Simulation summary

DFT-HSE06 gives ZrO$_{2}$ in the polar orthorhombic Pca2_1 structure with Mo replacing 12.5% of the cations and 6.25% of the cation sites left empty for charge compensation (stress-free, one Zr$_{26}$Mo$_{4}$O$_{64}$ SQS, monodomain, 1 = long axis, 3 = polarization direction with fluorite as the nonpolar reference) (remark: not checked against measurements; the polar phase is strongly distorted; functionals disagree widely) a piezoelectric constant e33 of -0.39 C/m². r2SCAN+rVV10 gives Pca2₁ HfO$_{2}$ with 6.25% Si on the cation sites ((001)-oriented film, ε = -2% (biaxial), one Hf$_{30}$Si$_{2}$O$_{64}$ special quasirandom structure, monodomain, x1 along the long cell axis, x3 along P referenced to fluorite) (remark: not checked against measurements) a piezoelectric constant e33 of -0.97 C/m², a piezoelectric constant e31 of -2.39 C/m², a piezoelectric constant e32 of -2.33 C/m², a piezoelectric constant e15 of -0.39 C/m² and a piezoelectric constant e24 of 1.01 C/m².